Q: What does DFT-PBE give for a (010) slab of PbSiGe2 [No. 8] (4.2 Å thick film)?
A: The average nearest-neighbor distance is 2.488 Å, the film thickness measured between the outermost atomic centers is 3.291 Å and the minimum atomic pair distance r_min is 2.383 Å.

Q: What does DFT-PBEsol give for a (010) slab of Ti2HfCN2 [No. 44] (6.5 Å thick film)?
A: The average nearest-neighbor distance is 2.100 Å, the film thickness measured between the outermost atomic centers is 4.433 Å and the minimum atomic pair distance r_min is 2.033 Å.

Q: What does r2SCAN+D3(BJ) give for a two-dimensional crystal of ordered In0.5Ga0.5S0.5Se0.5 [No. 186] (2-layer)?
A: The average nearest-neighbor distance is 2.491 Å, the geometric thickness (center to center of the outermost atoms) is 13.13 Å and the average layer-to-layer distance is 8.166 Å.

Task: estimate the DFT-r2SCAN result for a (110) slab of cubic boron arsenide [No. 216] (5.1 Å thick film).
Answer: average nearest-neighbor distance 2.043 Å, film thickness measured between the outermost atomic centers 3.782 Å and minimum atomic pair distance r_min 2.034 Å

Q: What does DFT (LDA) give for a (100) slab of InAl2As3 [No. 119] (4.1 Å thick film)?
A: The average nearest-neighbor distance is 2.421 Å, the film thickness measured between the outermost atomic centers is 2.785 Å and the minimum atomic pair distance r_min is 2.377 Å.

Q: What does DFT-PBEsol give for a (100) slab of TiWO5 [No. 31] (3.8 Å thick film)?
A: The average nearest-neighbor distance is 1.778 Å, the film thickness measured between the outermost atomic centers is 2.984 Å and the minimum atomic pair distance r_min is 1.725 Å.

Task: estimate the DFT-PBE result for a (100) slab of Pb3S2Se [No. 12] (19.3 Å thick film).
Answer: average nearest-neighbor distance 2.869 Å, film thickness measured between the outermost atomic centers 17.41 Å and minimum atomic pair distance r_min 2.682 Å

Task: estimate the DFT-PBEsol result for the (111) surface of Al2Ti [Fm-3m] (10.7 Å film) (remark: doubtful: the cells may differ in a second way, such as a distortion that only some of them made, so their differences needn't come from the stated change).
Answer: average nearest-neighbor distance 2.588 Å, film thickness measured between the outermost atomic centers 6.673 Å and minimum atomic pair distance r_min 2.556 Å

Task: estimate the DFT-PBEsol result for a (100) slab of ordered In0.25Al0.75As [No. 139] (10.7 Å thick film).
Answer: average nearest-neighbor distance 2.594 Å, film thickness measured between the outermost atomic centers 8.515 Å and minimum atomic pair distance r_min 2.537 Å

Task: estimate the DFT-PBEsol result for a (11-20) slab of NaSbTe2 [No. 156] (10.4 Å thick film) (remark: doubtful: the cells may differ in a second way, such as a distortion that only some of them made, so their differences needn't come from the stated change).
Answer: average nearest-neighbor distance 2.838 Å and minimum atomic pair distance r_min 2.713 Å

Task: estimate the DFT-PBE result for a (110) film of InP (about 8 Å thick, with As for the outermost P).
Answer: average nearest-neighbor distance 2.573 Å, geometric thickness (center to center of the outermost atoms) 7.095 Å and nearest-neighbour distance from a substitution site to the rest of the slab 2.622 Å

Task: estimate the DFT-PBEsol result for a (10-10) slab of AlCu [No. 166] (4.0 Å thick film).
Answer: average nearest-neighbor distance 2.473 Å, film thickness measured between the outermost atomic centers 2.493 Å and minimum atomic pair distance r_min 2.462 Å

Task: estimate the DFT-PBEsol result for a (0001) slab of MoPb2 [No. 180] (10.1 Å thick film).
Answer: average nearest-neighbor distance 2.707 Å, film thickness measured between the outermost atomic centers 8.460 Å and minimum atomic pair distance r_min 2.257 Å

Task: estimate the DFT-PBE result for a (001) slab of face-centered tetragonal indium (13.7 Å thick film).
Answer: average nearest-neighbor distance 3.340 Å, film thickness measured between the outermost atomic centers 11.56 Å and minimum atomic pair distance r_min 3.326 Å

Q: What does DFT-PBE give for a (001) slab of Ta2NbGe6 [No. 21] (6.8 Å thick film)?
A: The average nearest-neighbor distance is 2.659 Å, the film thickness measured between the outermost atomic centers is 4.896 Å and the minimum atomic pair distance r_min is 2.588 Å.

Task: estimate the DFT-PBE result for a (110) slab of coloradoite (mercury telluride) (9.4 Å thick film).
Answer: average nearest-neighbor distance 2.805 Å, film thickness measured between the outermost atomic centers 7.596 Å and minimum atomic pair distance r_min 2.802 Å

Task: estimate the DFT-PBEsol result for a (11-20) slab of h-magnesium oxide [No. 194] (5.2 Å thick film).
Answer: average nearest-neighbor distance 1.981 Å, film thickness measured between the outermost atomic centers 3.495 Å and minimum atomic pair distance r_min 1.972 Å

Q: What does DFT-PBE give for a (0001) slab of GaAlO3 [No. 148] (17.9 Å thick film)?
A: The average nearest-neighbor distance is 1.882 Å, the film thickness measured between the outermost atomic centers is 15.91 Å and the minimum atomic pair distance r_min is 1.790 Å.

Task: estimate the PBE+D3(BJ) result for a two-dimensional crystal of tantalum disulfide [No. 166] (3-layer).
Answer: average nearest-neighbor distance 2.469 Å, geometric thickness (center to center of the outermost atoms) 15.01 Å and average layer-to-layer distance 5.958 Å

Task: estimate the DFT-PBEsol result for the (110) surface of rock-salt TiN [Fm-3m] (4.5 Å film).
Answer: average nearest-neighbor distance 2.043 Å, film thickness measured between the outermost atomic centers 2.936 Å and minimum atomic pair distance r_min 1.997 Å

Task: estimate the PBE+D3(BJ) result for a two-dimensional crystal of Ti5AlI2 [No. 139] (1 monolayer).
Answer: average nearest-neighbor distance 2.794 Å, geometric thickness (center to center of the outermost atoms) 8.304 Å and cell parameter a 3.907 Å